DFT results

When AgZr4S8 in F-43m is calculated with r2SCAN, the Ag 4d contribution to N(E_F) in states per eV per Ag atom is 0.016, the Zr 4d contribution to N(E_F) in states per eV per Zr atom is 0.81 and the S 3p contribution to N(E_F) in states per eV per S atom is 0.066. When Cs3CuF6 in C2/m is calculated with r2SCAN, the mean Bader effective charge Q_B of Cs is 0.92 e, the mean Bader effective charge Q_B of Cu is 1.74 e and the mean Bader effective charge Q_B of F is -0.75 e.